Calculated properties

Compound  Symmetry  System  Method  Remark  Result
LiCaScF6  P3  -  r2SCAN meta-GGA  -  shear modulus (Hill average) 45.60 GPa; Young's modulus (Hill average) 118.2 GPa; elastic constant C11 143.8 GPa; elastic constant C12 67.20 GPa; elastic constant C13 74.38 GPa
RbCrTeS  Cm, monoclinic  -  GGA-PBEsol  -  shear modulus (Hill average) 21.36 GPa; Young's modulus (Hill average) 55.00 GPa; highest zone-centre vibration of the computed cell 291.9 cm⁻¹; largest spin moment on one atom 2.926 μB; energy of mixing from RbCrS2 and RbCrTe2 in the R3m structure 56.28 meV/atom; Poisson's ratio (Hill average) 0.287
Hf$_2$SnPtS$_8$  C2/m, monoclinic  -  MACE-MPA-0 (machine-learned potential)  -  bulk modulus 44 GPa
CrB$_3$  R-3m, rhombohedral  -  GGA-PBEsol  doubtful: the average over energy may be far from the value at the Fermi level itself, and can even change the other way  density of states within about 0.2 eV of the Fermi level 0.192 states/eV per atom
AgNa$_2$YCl$_6$  R3, rhombohedral  -  r2SCAN meta-GGA  -  static dielectric constant 7.2
Ag$_2$HgSnS$_2$TeSe  P1, triclinic  -  r2SCAN meta-GGA  -  formation energy -0.27 eV/atom
BaCu$_2$SiSe$_2$Te$_2$  C2, monoclinic  -  TASK  -  calculated band gap 1.65 eV
Ag$_2$ScF$_5$  Immm, orthorhombic  -  r2SCAN meta-GGA  -  volume 14.4 Å³/atom
InGa$_2$P$_3$  Imm2, orthorhombic  -  GGA-PBEsol  -  bulk modulus 78 GPa
monoclinic tungsten diphosphide  -  -  GGA-PBEsol  -  phonon-limited resistivity at 300 K 45.1 μΩ cm
In$_4$Se$_5$S  Pm, monoclinic  using the Sc$_4$Se$_5$S cell parameters  DD-RSH-CAM  -  calculated smallest direct gap 1.416 eV
BaLa$_2$O$_4$  Fd-3m, cubic  -  GGA-PBEsol  -  mean electron effective mass 0.49 m_e